Calculated properties

The etch step (*O)3Si(OSi(CH3)3) + HCl(g) → (*O)3SiCl + Si(CH3)3(OH)(g) (HCl replacing OSi(CH3)3) on amorphous SiO2 carrying 2.1 O-bound trimethylsilyl groups and 2.1 OH on each square nanometer (scission of the 1.59 Å bond at the Si with starting Si-O bonds of 1.59, 1.61, 1.65 and 1.65 Å, in-plane cell area 1.45 nm²) was studied in r2SCAN+rVV10 (remark: one patch of a glass that a learned potential made; one site of one small amorphous model), where its newly formed Si–Cl bond distance in the product state equals 2.03 angstrom.